DFT results

compound	symmetry	system	method	remark	result
titanium vanadium oxide (TiVO3)	#148	(01-12) surface, slab: large	RPBE	-	RPBE adsorption energy of H 0.22 eV; RPBE adsorption energy of N 0.23 eV; RPBE adsorption energy difference E_ads(H) − E_ads(N) -0.01 eV
Ta2NbC2	R-3m	(0001) surface, slab: large	RPBE	-	RPBE adsorption energy of H -0.91 eV
Zr6O2N(0 1 1) surface	#58	-	RPBE	-	RPBE adsorption energy of H -0.832 eV
hafnium tantalum nitride (HfTa3N6)	#206	(1 1 1) surface, slab: large	RPBE	-	RPBE adsorption energy of H -0.301 eV
Heusler GdAu2In(1 1 0) surface	-	-	RPBE	-	RPBE adsorption energy of H 0.07 eV; energy of adsorption of CH3 (GGA-RPBE) 1.02 eV; difference in adsorption energy (H minus CH3) calculated with the RPBE functional -0.95 eV
zirconium gallium carbide (Zr4GaC3)	#194	(0001) surface	RPBE	-	RPBE adsorption energy of H -1.20 eV
silver sulphide(0 1 0) surface	#63	-	RPBE	relaxed again to a c axis 19% longer than its try's	RPBE adsorption energy of H 1.21 eV
Zn2GeTe4(1 0 1) surface	#121	-	RPBE	-	RPBE adsorption energy of H 0.65 eV
FeSiB(1 5 1) surface	#63	slab: large	RPBE	-	RPBE adsorption energy of H -0.051 eV
CoNiGa2	P4/mmm	(102) surface	RPBE	-	RPBE adsorption energy of H -0.16 eV; RPBE adsorption energy of O 0.44 eV; RPBE adsorption energy difference E_ads(H) − E_ads(O) -0.60 eV
CdAs2	P21/c	(100) surface	RPBE	relaxed again to a volume 10% larger than its try's	RPBE adsorption energy of H 0.82 eV
niobium antimonide (Nb3Sb)	#223	(2 1 1) surface, slab: large	RPBE	-	RPBE adsorption energy of H -0.94 eV
Ti8FeCu3 intermetallic	#123	(0 0 1) surface	RPBE	-	RPBE adsorption energy of H -0.64 eV
LiTmCu4 intermetallic	#216	-	RPBE	-	RPBE adsorption energy of H -0.29 eV; energy of adsorption of OH (GGA-RPBE) -1.48 eV; difference in adsorption energy (H minus OH) calculated with the RPBE functional 1.19 eV
CsHgTl3 intermetallic	#107	(0 0 1) surface	RPBE	relaxed again to an a axis 6% longer than its try's	RPBE adsorption energy of H 0.52 eV
zinc-blende GaAs	F-43m	(110) surface	RPBE	-	RPBE adsorption energy of H 0.79 eV
TmAuSn	F-43m	(100) surface	RPBE	-	RPBE adsorption energy of H -0.109 eV; energy of adsorption of CO (GGA-RPBE) -0.68 eV; difference in adsorption energy (H minus CO) calculated with the RPBE functional 0.57 eV
yuanjiangite (AuSn)	-	(10-10) surface	RPBE	-	RPBE adsorption energy of H 0.30 eV; energy of adsorption of OH (GGA-RPBE) 0.06 eV; difference in adsorption energy (H minus OH) calculated with the RPBE functional 0.24 eV
In3SeS3	I-43m	(100) surface	RPBE	-	RPBE adsorption energy of H 0.53 eV; energy of adsorption of OH (GGA-RPBE) 0.34 eV; difference in adsorption energy (H minus OH) calculated with the RPBE functional 0.20 eV
zirconium copper arsenide (Zr2CuAs)	#11	(1 0 0) surface	RPBE	-	RPBE adsorption energy of H -0.44 eV; RPBE adsorption energy of Cl -1.71 eV; RPBE adsorption energy difference E_ads(H) − E_ads(Cl) 1.27 eV
bismuth ruthenium oxide (BiRu2O6)	#162	(0001) surface	RPBE	-	RPBE adsorption energy of H -0.81 eV; energy of adsorption of CO (GGA-RPBE) -0.074 eV; difference in adsorption energy (H minus CO) calculated with the RPBE functional -0.73 eV
luzonite-type In3GaAs4(1 0 0) surface	#215	-	RPBE	relaxed again to a volume 9% larger than its try's	RPBE adsorption energy of H 0.45 eV
PdTl	P63/mmc	(11-20) surface	RPBE	relaxed again to a volume 8% larger than its try's	RPBE adsorption energy of H -0.23 eV; energy of adsorption of OH (GGA-RPBE) 0.27 eV; difference in adsorption energy (H minus OH) calculated with the RPBE functional -0.50 eV
platinum boride (Pt13B2)	#2	(-1 1 2) surface	RPBE	-	RPBE adsorption energy of H -0.85 eV
rhodium telluride (Rh3Te4)	#12	(2 0 -1) surface	RPBE	-	RPBE adsorption energy of H 0.24 eV; energy of adsorption of OOH (GGA-RPBE) 4.098 eV; difference in adsorption energy (H minus OOH) calculated with the RPBE functional -3.86 eV
Sc2SbS	Pnma	(111) surface	RPBE	-	RPBE adsorption energy of H -0.64 eV; energy of adsorption of NH2 (GGA-RPBE) -1.53 eV; difference in adsorption energy (H minus NH2) calculated with the RPBE functional 0.89 eV
monoclinic copper germanium sulfide(0 1 0) surface	-	-	RPBE	-	RPBE adsorption energy of H -0.08 eV
nickel oxide (Ni5O6)	#12	(1 0 -1) surface	RPBE	-	RPBE adsorption energy of H -0.69 eV
Ti3InO	Pm-3m	(100) surface, slab: large	RPBE	-	RPBE adsorption energy of H -0.42 eV; energy of adsorption of OH (GGA-RPBE) -1.448 eV; difference in adsorption energy (H minus OH) calculated with the RPBE functional 1.03 eV
KBa2Pd intermetallic	#164	(0001) surface	RPBE	relaxed again to a volume 10% larger than its try's	RPBE adsorption energy of H -0.26 eV; RPBE adsorption energy of S -2.334 eV; RPBE adsorption energy difference E_ads(H) − E_ads(S) 2.07 eV
Rb2In3 intermetallic	#139	(1 0 1) surface	RPBE	relaxed again to a volume 12% larger than its try's	RPBE adsorption energy of H 0.05 eV
hafnium manganese germanide (HfMn6Ge6)	#191	(0001) surface	RPBE	-	RPBE adsorption energy of H 0.05 eV; RPBE adsorption energy of N -0.59 eV; RPBE adsorption energy difference E_ads(H) − E_ads(N) 0.64 eV